Simulation summary

## Na3TaS4 in No. 215
HSE results
calculated lowest direct band-gap energy E_dir: 4.187 eV

## BaAuInGe2 in No. 107
HSEsol+SOC results
mean density of states in a window of roughly ±0.2 eV centred on E_F: 0.276 states/eV per atom